DFT results

With DFT (r2SCAN), we obtain for a (010)-oriented surface of CdMg2Se3 (space group Cc) (thickness t = 19.0 Å) a theoretical band gap of 2.61 eV.